First-principles data

Crystal	Space group	Method	Static refractive index n(0)	ion-clamped dielectric constant	Refractive index n (λ = 589 nm)	Long-wavelength birefringence	Birefringence value (Δn) at λ = 589 nm	Abbe coefficient
Br5 K1 Pa1	C2/c	r²SCAN+rVV10 shifted to the HSE06 gap	1.76	3.09	1.79	0.059	0.064	35